Computed values

compound  space group  observed  functional  remark  result
Tl2BiP2S7  C2/c  -  BLYP  it relaxed far from the starting structure  lattice parameter a 24.667 Å; b 7.082 Å; c 20.414 Å; beta 118.90 deg
lithium hydroxide  P4/nmm  a = 3.56 Å (PbO type)  optB88-vdW  -  lattice parameter a 3.527 Å; c 4.278 Å